DFT results

Task: estimate the rev-vdW-DF2 result for the band of the Mo-N stretch of N bonded to two C and Mo (mixed with the rock of CH3 bonded to C; skeletal bend at Mo bonded to three N and O; one mode per cell) at the reacting site after the step O-H* + Mo(NtBu)2(NMe2)2 → O-Mo(NtBu)2(NMe2)* + HNMe2 on α-cristobalite SiO2(101) with a single-silanol density of 4.9 nm⁻² (A_cell = 1.6 nm²) (remark: the product may have lower forms).
Answer: bond length averaged over the stretching bonds 1.946 Å

Task: estimate the PBEsol on r2SCAN geometries result for a single interstitial Mo atom in a-In2O3 (ensemble mean over amorphous models, lowest-energy site in each) (remark: not checked against measurements; a learned potential made the glass; charge or spin leaves the guest in some cells; a charge between them is left out, as it didn't stay on the guest; inside a band).
Answer: (6+/0) defect level above the top of the valence band 1.42 eV

Q: What does r2SCAN+rVV10 give for the reaction [C5H7O2]* + MoCl5 → Cl* + [C5H7O2]MoCl4* at a full inhibitor layer of acetylacetone (enol) (bound by Hacac + OH* → C5H7O2* + H2O; 3.3 per nm²) on amorphous HfO2 with 6.7 OH/nm² (slab cell with a surface area of 1.19 nm²) (remark: one patch of a glass that a learned potential made)?
A: The Bader partial charge on the reacting Hf atom in the transition-state structure is 2.70 e.

Q: What does DFT (r2SCAN) give for a copper substitutional (CuW) in cubic W (tungsten) (Im-3m, cubic)?
A: The Cu Bader charge is -0.23 e, the Cu site moment, m(Cu) is 0.0 Bohr magnetons, the V_rel is -2.7 Å³ and the d_min(Cu-W) is 2.75 Å.